We ran r2SCAN meta-GGA on NiGa3 (P-3m1) and found that its volume is 15.9 Å³/atom.
When GaTaF6 (Fm-3m) is calculated with PBE0, the calculated least direct gap is 6.46 eV, the density is 3.16 g/cm³ and the energy above competing phases is -15 meV/atom.
When SiB2O5 (P1) is calculated with r2SCAN meta-GGA, the net magnetic moment is 0.00 μB/atom.
When Ta2Be3Sb (P63/mmc) is calculated with r2SCAN meta-GGA, the formation energy is -0.09 eV/atom.
We ran r2SCAN meta-GGA on Ti3HgH3 (Pm-3n) and found that its largest atomic moment is 0.22 μB, its magnetisation is 0.20 T, its size of the spin polarisation at Fermi level is 55 % and its lead of parallel spins over the best other order is 10 meV per magnetic atom.
We ran r2SCAN meta-GGA on V2(BO3)(CO3) (P2/c) and found that its density is 3.83 g/cm³, its energy above competing phases is 238 meV/atom and its cohesive energy is 6.09 eV/atom.
We ran r2SCAN+rVV10 on LiBi3O4I2 (Amm2) and found that its net magnetic moment is 0.00 μB/atom.
We ran r2SCAN+U on BaGd2CoO5 (Immm) and found that its formation energy is -3.07 eV/atom.